Relaxed structures from a DFT study of a vacancy of S beside a vacancy of S across the layer in free-standing monolayer 1T-ZrS2

They can include metastable forms and reference structures, such as a clean host or a free molecule. Learned potentials proposed many of the starting structures, and made any amorphous part.

A slab (S70Zr36, charge +2, net moment 2 μB), relaxed in rev-vdW-DF2:
106
Lattice="21.9866 0 0 -10.9933 19.041 0 0 0 19" pbc="T T F"
S 18.17 4.317 7.908
S -0.01 10.565 7.939
S 1.841 13.748 7.935
S 3.674 16.941 7.946
S 9.162 1.103 8.04
S 12.815 1.102 8.022
S 16.478 1.107 7.984
S 3.721 4.233 8.033
S -1.886 7.393 7.974
S 1.861 7.379 7.981
S -3.71 10.567 8.02
S 3.701 10.559 7.983
S -5.538 13.729 8.044
S -1.851 13.741 7.971
S 5.534 13.732 7.989
S -3.677 16.931 8.016
S 0.001 16.947 7.971
S 7.37 16.914 7.997
S 20.301 1.071 8.087
S 0.052 4.099 8.065
S 7.306 4.228 8.136
S 10.971 4.26 8.108
S 14.623 4.267 8.084
S 5.541 7.393 8.055
S 9.16 7.402 8.145
S 12.801 7.42 8.136
S 16.439 7.418 8.083
S 7.365 10.56 8.064
S 10.996 10.584 8.149
S 14.621 10.585 8.111
S 9.196 13.724 8.068
S 12.816 13.776 8.148
S 11.02 16.88 8.059
S 5.432 1.021 8.17
S -7.335 16.996 8.177
Zr 19.893 3.325 9.213
Zr 18.255 0.01 9.381
Zr -0.042 6.402 9.361
Zr -1.827 9.543 9.415
Zr 1.827 9.543 9.386
Zr 0.014 12.697 9.392
Zr 3.66 12.697 9.403
Zr -1.798 15.848 9.416
Zr 1.837 15.854 9.394
Zr 5.476 15.862 9.395
Zr 3.648 19.025 9.421
Zr 12.787 3.185 9.537
Zr 16.373 3.185 9.537
Zr 1.988 3.446 9.484
Zr 18.254 6.442 9.532
Zr 3.731 6.462 9.49
Zr 16.461 9.548 9.537
Zr 5.515 9.552 9.497
Zr -3.635 12.667 9.462
Zr 7.311 12.663 9.503
Zr -5.429 15.773 9.468
Zr 9.095 15.753 9.51
Zr 10.838 18.768 9.517
Zr -3.549 19.029 9.463
Zr 0.038 19.029 9.461
Zr 5.564 3.164 9.619
Zr 9.177 3.189 9.578
Zr 7.35 6.353 9.604
Zr 10.988 6.36 9.605
Zr 14.624 6.366 9.584
Zr 9.166 9.517 9.597
Zr 12.811 9.517 9.608
Zr 10.999 12.672 9.614
Zr 14.653 12.671 9.585
Zr -9.118 15.813 9.639
Zr -7.068 18.89 9.788
S 18.386 2.153 10.83
S -1.827 5.219 10.823
S 3.518 2.103 10.914
S 1.806 5.335 10.942
S 0.009 8.438 10.851
S 3.63 8.491 10.932
S -1.795 11.629 10.889
S 1.83 11.63 10.851
S 5.461 11.654 10.935
S -3.614 14.797 10.917
S 0.024 14.795 10.863
S 3.666 14.812 10.855
S 7.284 14.822 10.944
S -1.797 17.947 10.915
S 1.854 17.955 10.892
S 5.519 17.987 10.864
S -9.213 18.114 10.936
S 7.341 2.066 11.015
S 11.004 2.072 10.977
S 14.657 2.071 10.959
S 5.456 5.3 11.003
S 12.825 5.268 11.028
S 16.503 5.284 10.984
S -3.623 8.486 10.955
S 7.292 8.482 11.011
S 14.677 8.473 11.029
S -5.451 11.647 10.979
S 9.124 11.655 11.017
S -7.275 14.821 11.026
S 10.965 14.835 11.019
S 9.105 17.981 10.967
S 9.152 5.273 11.054
S 10.984 8.466 11.064
S 12.836 11.649 11.06
S -5.344 17.897 11.092

A slab (S70Zr36, net moment 2 μB), relaxed in rev-vdW-DF2:
106
Lattice="21.9866 0 0 -10.9933 19.041 0 0 0 19" pbc="T T F"
S 18.183 4.312 7.909
S 9.165 1.091 8.032
S 12.816 1.093 8.026
S 16.475 1.095 7.981
S 3.718 4.243 8.032
S -1.871 7.398 7.981
S 1.854 7.391 8
S 5.536 7.399 8.039
S -3.699 10.569 8.024
S -0.005 10.568 7.964
S 3.691 10.566 8
S 7.357 10.562 8.041
S -5.523 13.732 8.03
S -1.842 13.742 7.991
S 1.84 13.748 7.959
S 5.52 13.735 8
S 9.186 13.721 8.038
S -3.664 16.926 8.025
S 0.004 16.939 7.992
S 3.67 16.935 7.965
S 7.351 16.913 7.999
S 11.009 16.874 8.031
S 20.285 1.076 8.091
S 0.049 4.109 8.091
S 7.312 4.229 8.113
S 10.973 4.251 8.077
S 14.624 4.262 8.065
S 9.158 7.401 8.109
S 12.805 7.416 8.097
S 16.446 7.418 8.065
S 10.995 10.583 8.108
S 14.63 10.586 8.075
S 12.82 13.768 8.111
S 5.448 1.024 8.155
S -7.323 16.986 8.153
Zr 19.895 3.323 9.237
Zr 18.252 0.004 9.403
Zr -0.038 6.405 9.404
Zr -1.826 9.543 9.435
Zr 1.831 9.543 9.423
Zr 0.016 12.696 9.428
Zr 3.661 12.696 9.436
Zr -1.797 15.847 9.442
Zr 1.839 15.852 9.428
Zr 5.477 15.857 9.422
Zr 3.647 19.024 9.437
Zr 12.787 3.186 9.525
Zr 16.372 3.181 9.526
Zr 1.995 3.46 9.502
Zr 18.257 6.445 9.526
Zr 3.736 6.473 9.499
Zr 16.46 9.548 9.523
Zr 5.515 9.556 9.498
Zr -3.633 12.666 9.473
Zr 7.307 12.66 9.498
Zr 9.087 15.743 9.498
Zr -5.429 15.769 9.474
Zr 10.826 18.758 9.501
Zr -3.545 19.032 9.476
Zr 0.04 19.028 9.475
Zr 5.566 3.17 9.598
Zr 9.179 3.19 9.565
Zr 7.348 6.358 9.578
Zr 10.987 6.362 9.572
Zr 14.624 6.367 9.558
Zr 9.163 9.52 9.563
Zr 12.809 9.519 9.571
Zr 10.993 12.673 9.576
Zr 14.652 12.671 9.562
Zr -9.124 15.811 9.594
Zr -7.068 18.89 9.762
S 18.371 2.151 10.847
S -1.839 5.229 10.847
S 3.529 2.096 10.909
S 0.005 8.449 10.887
S -1.806 11.629 10.924
S 1.83 11.633 10.89
S -3.621 14.795 10.934
S 0.02 14.798 10.902
S 3.667 14.813 10.89
S -1.798 17.952 10.935
S 1.851 17.963 10.925
S 5.511 17.985 10.888
S -9.212 18.111 10.908
S 7.342 2.08 11.018
S 11.003 2.081 10.975
S 14.653 2.083 10.967
S 1.813 5.344 10.971
S 5.472 5.302 11
S 9.154 5.281 11.036
S 12.821 5.276 11.008
S 16.49 5.289 10.976
S -3.639 8.484 10.966
S 3.639 8.496 10.958
S 7.304 8.481 10.998
S 10.985 8.468 11.038
S 14.667 8.474 11.007
S -5.463 11.646 10.972
S 9.133 11.65 10.997
S 12.829 11.647 11.034
S 5.468 11.653 10.958
S -7.292 14.816 11.015
S 7.288 14.815 10.957
S 10.97 14.825 10.998
S 9.104 17.971 10.969
S -5.357 17.902 11.091
